Simulation summary

S replacing O in alpha-Al2O3 (defect charge +4, off-center S resembling an interstitial next to a vacancy, scattering by free carriers excluded, 1e20 defects per cm³, mean over crystal directions) was studied in r²SCAN + T-matrix and Boltzmann transport (remark: this method missed its lab check on dopants that give free carriers; the defect's scattering is probably a little low), where its lattice thermal conductivity at 300 K (free paths limited by boundaries to 20 nm) equals 9.22 W/(m K), its lattice thermal conductivity at 300 K (free paths limited by boundaries to 100 nm) equals 13.6 W/(m K) and its lattice thermal conductivity at 300 K (free paths limited by boundaries to 1000 nm) equals 19.6 W/(m K).